First-principles data

## TiTaMo$_2$ (Pmmm, #47)
DFT-PBEsol results
lowest optical phonon frequency at Γ (imaginary shown as negative): 143.6 cm-1
λ: 0.841
conduction-electron mean free path at 300 K: 3.971 nm

## Ca2SSe (R3m)
DFT-r2SCAN results
lowest optical phonon frequency at Γ (imaginary shown as negative): 128.8 cm-1
average κ$_L$ at 300 K: 5.963 W m-1 K-1
κ$_{lat}$ ⊥ c at 300 K: 6.484 W m-1 K-1
c-axis lattice thermal conductivity at 300 K: 4.922 W m-1 K-1
directionally averaged lattice thermal conductivity at 300 K without isotope scattering: 6.220 W m-1 K-1

## Ge$_5$Si$_3$ (R3m, #160)
PET-OMAD-S (machine-learned potential) results
lowest optical phonon frequency at Γ (imaginary shown as negative): 53.89 cm-1

## germania (P2$_1$/c, #14)
DFT-r2SCAN results
lowest optical phonon frequency at Γ (imaginary shown as negative): 32.68 cm-1